| Compound | Space group | Functional | Volume per atom [Å³/atom] |
|---|---|---|---|
| CaNaO2 | No. 123 | PBE+D4 | 13.8 |